Simulation summary

1. Ru (0001), bare, reaction Ru(PhEt)(Et-chd) → Ru(PhEt)* + Et-chd* (Ru(PhEt)(Et-chd) = (1-ethyl-1,4-cyclohexadiene)(ethylbenzene)ruthenium) at a full inhibitor layer of butanal (bound by butanal → C4H7O* + ½ H2; 3.8 per nm²), less one molecule per cell,, 1.57 nm² periodic slab, gas held at 10 Pa: transition-state theory on r2SCAN+rVV10 (remark: not checked against measurements; from a constrained structure, not a true saddle; the inhibitors move aside, over an unknown barrier; with estimated vibrations) log10 of the attempt frequency for reaction from the adsorbed state in s⁻¹ at 250 °C 15.0, log k (base 10, k in s⁻¹) for the surface reaction from the adsorbed state at 250 °C -2.3
2. amorphous SiO2 surface with an OH density of 4.1 nm⁻², reaction O-[C4H12NSi]* + Ti(NMe2)4 → O-Ti(NMe2)3* + [C4H12NSi]NMe2 (Ti(NMe2)4 = tetrakis(dimethylamido)titanium) at a full inhibitor layer of bis(dimethylamino)dimethylsilane (bound by SiMe2(NMe2)2 + H* → SiC4H12N* + C2H7N; 2.1 per nm²), less one molecule per cell,, 1.45 nm² periodic slab, gas held at 10 Pa: transition-state theory on r2SCAN+rVV10 (remark: not checked against measurements; a higher saddle may lie on the way; an unconfirmed saddle; one patch of a glass that a learned potential made; the reference layer relaxed to a lower form; the slab has a lower form; with estimated vibrations) log10 of the attempt frequency for reaction from the adsorbed state in s⁻¹ at 250 °C 11.8, log k (base 10, k in s⁻¹) for the surface reaction from the adsorbed state at 250 °C -2.1